DFT results

According to r2SCAN+U, ferric phosphate(110) (Imma) has a surface energy σ of 0.89 J/m².
At the r2SCAN meta-GGA level, Ba$_2$La$_2$MgTi$_3$O$_{12}$(010) (P1) shows a surface energy σ of 1.22 J/m².
At the r2SCAN+rVV10 level, CaAu$_6$Bi$_2$(0001) (P3m1) shows a surface energy σ of 0.95 J/m².
According to r2SCAN meta-GGA, the (100) surface of BeZnSi2P4 (I-4) has a surface energy σ of 1.12 J/m².
At the r2SCAN meta-GGA level, the (101) surface of LaRh3P (I4mm) shows a surface energy σ of 1.58 J/m².
According to r2SCAN meta-GGA, SmRhSn(11$\bar{2}$1) (P$\bar{6}$2m) has a surface energy σ of 1.14 J/m².
According to r2SCAN+rVV10, Li$_3$Sn$_4$Se$_8$(01$\bar{1}$5) (R$\bar{3}$m) has a surface energy σ of 0.45 J/m².
According to r2SCAN+rVV10, the (11$\bar{2}$3) face of corundum (aluminum oxide) has a surface energy σ of 2.40 J/m². Measurements on Al2O3 (R-3c) find a mean surface energy of 1 J/m² (from equilibrium with liquid nickel, sessile drop).
At the r2SCAN meta-GGA level, ScRhGe(10$\bar{1}$1) (P$\bar{6}$2m) shows a surface energy σ of 1.81 J/m².
According to r2SCAN meta-GGA, the (11-20) surface of Ca3UO6 (R-3) has a surface energy σ of 1.03 J/m².
At the r2SCAN+rVV10 level, Ba$_3$Ca$_3$Sb$_2$N$_2$(10$\bar{1}$0) (P6$_3$/mmc) shows a surface energy σ of 0.76 J/m².
According to r2SCAN meta-GGA, LuPd$_2$Si(100) (Pnma) has a surface energy σ of 1.69 J/m².
At the r2SCAN+rVV10 level, the (101) surface of Cs2TeS2 (Cmc21) shows a surface energy σ of 0.33 J/m².
At the r2SCAN meta-GGA level, Sr$_3$ZnIn(10$\bar{2}$) (P2$_1$/m) shows a surface energy σ of 0.50 J/m².
At the r2SCAN meta-GGA level, GaAlO$_3$(010) (Pna2$_1$) shows a surface energy σ of 1.58 J/m².
According to r2SCAN+rVV10, BaRhPb(210) (Pnma) has a surface energy σ of 0.78 J/m².